Computed values

crystal & symmetry & case & theory & result \\
\hline
SrPb₂Te₃ & #164 & (112̄0) surface, slab thickness = 6.9 Å & GW (G0W0@r2SCAN) & calculated smallest direct gap 1.450 eV \\
Ba₃Pt₄Sn₄ & #217 & - & r2SCAN & average DOS within approximately ±0.4 eV of the Fermi level 0.589 states/eV per atom; Hill shear modulus 13.87 GPa; VRH Young's modulus 39.17 GPa; C11 115.5 GPa; C12 53.74 GPa; C44 7.58 GPa \\
cesium plutonyl chloride (Cs₂PuO₂Cl₄) & #12 & (001) surface, slab thickness = 11.8 Å & PBEsol & surface energy 0.06 J m-2 \\
Ta₃VCo₂ & #42 & - & HSE06 & calculated VBM–CBM gap 0.00 eV \\